Computed values

| formula | space group | system | method | distance from the Ar atom to its nearest neighbour, Se (charge 0) [Å] | distance from the Ar atom to its nearest neighbour, As (charge -2) [Å] |
|---|---|---|---|---|---|
| monoclinic As2Se3 | P21/c | interstitial Ar atom | HSE06 hybrid DFT | 3.01 | 2.91 |